formula & space group & functional & result \\
\hline
Bi$_{2}$ZnS$_{4}$ & C2/m & r²SCAN & shear modulus μ 11.7 GPa; tensile modulus 31.3 GPa; Poisson's ratio ν 0.33; density ρ 6.09 g/cm3; B 31.1 GPa; Ranganathan–Ostoja-Starzewski anisotropy index 8.0 \\
Ba$_{2}$Cu$_{6}$As$_{5}$ & I4/mmm & r²SCAN & single-crystal elastic constant C11 142 GPa; single-crystal elastic constant C12 26.3 GPa; single-crystal elastic constant C13 53.7 GPa; single-crystal elastic constant C33 78.8 GPa; single-crystal elastic constant C44 28.5 GPa; single-crystal elastic constant C66 21.7 GPa \\
CuGaAl & P4/nmm & r²SCAN & volume per atom 16 Å³/atom \\
Te & C2/m & r²SCAN+rVV10 & real relative permittivity (n² − k²) at 633 nm -36; ε$_{2}$ at 633 nm 9.9 \\
PaTiCl$_{6}$ & C2/m & r²SCAN+U+rVV10 & mean Bader charge on protactinium atoms 2.47 e; mean Bader charge on titanium atoms 1.60 e; mean Bader charge on chlorine atoms -0.68 e \\
Ba$_{2}$Ni$_{3}$CuSi$_{2}$ & P3m1 & r²SCAN & mean Bader charge on barium atoms 1.17 e; mean Bader charge on nickel atoms -0.50 e; mean Bader charge on copper atoms -0.33 e; mean Bader charge on silicon atoms -0.25 e \\
C$_{18}$H$_{20}$CdN$_{6}$O$_{8}$ & P$\bar{1}$ & r²SCAN+rVV10 & principal component of the electric field gradient at the cadmium site -6.22 ×10²¹ V/m²; asymmetry parameter η of the Cd EFG tensor 0.74 \\
SrRuGa$_{2}$ & R$\bar{3}$m & r²SCAN & enthalpy of formation -0.4 eV atom⁻¹ \\
Na4CePu3S8 & R-3m & r²SCAN shifted to the HSE06 gap & real part of the refractive index at 589 nm with the electric field perpendicular to c 2.48; c-axis refractive index at 589 nm 2.11 \\
Rb$_{3}$Ce$_{2}$ScSe$_{6}$ & C2/m & r²SCAN+rVV10 & conduction-band density-of-states effective mass 1.8 m_e; effective density of states in the conduction band at 300 K 5.9e+19 cm^-3; separation between the lowest conduction band and the next one of the same spin 0.09 eV; valence-band density-of-states effective mass 32 m_e; VB effective density of states at 300 K 4.6e+21 cm^-3; separation of the two highest valence bands in the VBM spin channel 1.47 eV \\
C$_{6}$H$_{4}$KN$_{3}$O$_{3}$S & P2$_{1}$2$_{1}$2$_{1}$ & r²SCAN+rVV10 & shear modulus μ 10.9 GPa; tensile modulus 27.9 GPa; Poisson's ratio ν 0.28; density ρ 1.96 g/cm3; B 20.7 GPa; Ranganathan–Ostoja-Starzewski anisotropy index 0.46 \\
Zr$_{6}$CoGa$_{2}$ & P$\bar{6}$2m & r²SCAN & calculated E$_{g}$ 0.0 eV \\